Calculated properties

Mo₃Al in Pm-3n (stoichiometric crystal) was studied in RPBE + transition-state theory with r2SCAN vibrations (remark: the same calculation in r2SCAN missed its lab check on diffusion in compounds; a lower path may exist), where its Ea of the net-transport (non-tracer) diffusivity of Mo at 300 °C equals 4.38 eV, its log₁₀ of the Mo diffusivity for net mass transport (not the tracer diffusivity) in cm²/s at 100 °C equals -60.0, its log₁₀ of the Mo diffusivity for net mass transport (not the tracer diffusivity) in cm²/s at 300 °C equals -39.3 and its log₁₀ of the Mo diffusivity for net mass transport (not the tracer diffusivity) in cm²/s at 400 °C equals -33.6. Within r2SCAN + transition-state theory with r2SCAN vibrations, trimolybdenum silicide in Pm-3n (0.2 at.% excess Si) (remark: this method missed its lab check on diffusion in compounds; a lower path may exist) is found to have an Ea of the net-transport (non-tracer) diffusivity of Mo at 300 °C of 2.96 eV, a log₁₀ of the Mo diffusivity for net mass transport (not the tracer diffusivity) in cm²/s at 100 °C of -42.8, a log₁₀ of the Mo diffusivity for net mass transport (not the tracer diffusivity) in cm²/s at 300 °C of -28.9, a log₁₀ of the Mo diffusivity for net mass transport (not the tracer diffusivity) in cm²/s at 400 °C of -25.0, a D0 of Mo for net transport (not tracer diffusion) of 0.002 cm²/s and an activation volume ΔV* of the net-transport diffusion coefficient of Mo (not the tracer coefficient) of 0.57 atomic volumes.